Computed values

Calculations on the reaction Ni(dmap)2* → Ni(CH3N(CH3)CHCH(CH3)O)(dmap)* + H* on Ni/Si-terminated NiSi(111) precovered with 2.6 N(CH3)2 per nm² (1.54 nm² cell, dmap: 1-dimethylamino-2-propoxide) with harmonic transition-state theory on r2SCAN+rVV10//rev-vdW-DF2 (remark: the same calculation in rev-vdW-DF2 missed its lab check on clean surfaces' barriers; the layer rearranges into a higher form than its reference, and a lower one may exist; may be too fast, as any rise to the separated fragments isn't counted) yield a log10(k$_1$/s⁻¹), forward step, T = 200 °C of -8.3, a log10(k$_1$/s⁻¹), forward step, T = 300 °C of -4.6 and a log10(k$_1$/s⁻¹), forward step, T = 400 °C of -1.9.
Calculations on the reaction HCOOH* → HCO* + OH* on Ir(211) precovered with 1.6 (MeCp) per nm² (A = 1.82 nm²) with harmonic transition-state theory on optB88-vdW//rev-vdW-DF2 (remark: the same calculation in rev-vdW-DF2 missed its lab check on clean surfaces' barriers) yield a log10(k$_1$/s⁻¹), forward step, T = 200 °C of 7.3, a log10(k$_1$/s⁻¹), forward step, T = 300 °C of 8.1, a log10(k$_1$/s⁻¹), forward step, T = 400 °C of 8.6 and a common logarithm of the rate constant of the back reaction in s⁻¹ per site, at 300 °C and unit coverages of 0.6.
With harmonic transition-state theory on RPBE//rev-vdW-DF2, we obtain for the reaction Co(CO)3(NO)* → Co(CO)3* + NO* on Si-terminated CoSi2(111) precovered with 8.1 Cl per nm² (1.12 nm² cell) (remark: the surface itself rearranges; only an estimate, as no saddle converged; may be too fast, as any rise to the separated fragments isn't counted; the reactant is unbound in this method, so this means little) a log10(k$_1$/s⁻¹), forward step, T = 200 °C of -16.6, a log10(k$_1$/s⁻¹), forward step, T = 300 °C of -11.3 and a log10(k$_1$/s⁻¹), forward step, T = 400 °C of -7.6.
Calculations on the reaction CO* → C* + O* on Si-terminated HfSi(210) (axes b < c < a) with harmonic transition-state theory on rev-vdW-DF2 (remark: this method missed its lab check on barriers; the surface itself rearranges) yield a log10(k$_1$/s⁻¹), forward step, T = 200 °C of -2.4, a log10(k$_1$/s⁻¹), forward step, T = 300 °C of 0.3, a log10(k$_1$/s⁻¹), forward step, T = 400 °C of 2.1, a common logarithm of the rate constant of the back reaction in s⁻¹ per site, at 300 °C and unit coverages of -8.4 and a log10 of the reaction probability per gas-surface collision at 300 °C of -4.0.
Calculations on BH$_3$* decomposition to BH$_2$* and H* on the (111) face of rhodium carrying 1.9 acetylacetonate groups per square nanometer (1.57 nm² cell, acac: acetylacetonate) with harmonic transition-state theory on r2SCAN+rVV10//rev-vdW-DF2 (remark: the same calculation in rev-vdW-DF2 missed its lab check on clean surfaces' barriers; the slab's lower magnetic state isn't used) yield a log10(k$_1$/s⁻¹), forward step, T = 200 °C of 13.0, a log10(k$_1$/s⁻¹), forward step, T = 300 °C of 13.1, a log10(k$_1$/s⁻¹), forward step, T = 400 °C of 13.1 and a common logarithm of the rate constant of the back reaction in s⁻¹ per site, at 300 °C and unit coverages of 11.3.
With harmonic transition-state theory on optB88-vdW//rev-vdW-DF2, we obtain for the elementary step CH$_3$C(N)NCH$_2$O* + * → CH$_3$C(N)NCH$_2$* + O* on Cu(111) (remark: the same calculation in rev-vdW-DF2 missed its lab check on barriers) a log10(k$_1$/s⁻¹), forward step, T = 200 °C of 6.8, a log10(k$_1$/s⁻¹), forward step, T = 300 °C of 7.9, a log10(k$_1$/s⁻¹), forward step, T = 400 °C of 8.6 and a common logarithm of the rate constant of the back reaction in s⁻¹ per site, at 300 °C and unit coverages of 11.4.
With harmonic transition-state theory on RPBE//rev-vdW-DF2, we obtain for the elementary step MoOCl$_3$* → MoOCl$_2$* + Cl* on H-covered Mo(110) with 10.7 preadsorbed H atoms per nm² (A = 1.12 nm²) (remark: it may split as it lands; the barrier may be too low, as DFT didn't follow the whole path; may be too fast, as any rise to the separated fragments isn't counted) a log10(k$_1$/s⁻¹), forward step, T = 200 °C of 11.8, a log10(k$_1$/s⁻¹), forward step, T = 300 °C of 12.0 and a log10(k$_1$/s⁻¹), forward step, T = 400 °C of 12.1.
Calculations on CH$_3$CH$_2$CH$_2$* dissociating to CH$_3$CH$_2$CH* + H* on Al/Cu-terminated θ-CuAl$_2$(101) with harmonic transition-state theory on rev-vdW-DF2 (remark: this method missed its lab check on barriers) yield a log10(k$_1$/s⁻¹), forward step, T = 200 °C of 0.5, a log10(k$_1$/s⁻¹), forward step, T = 300 °C of 2.6, a log10(k$_1$/s⁻¹), forward step, T = 400 °C of 4.1 and a common logarithm of the rate constant of the back reaction in s⁻¹ per site, at 300 °C and unit coverages of 6.8.